DFT results

* WMo2N3 (#12), C2/m atomic arrangement with 33% mixed pairs: LAK (remark: doubtful: it includes the strain energy of another functional's geometry) configurational energy relative to the ordered C2/m structure containing 50% unlike pairs -0.410 meV atom⁻¹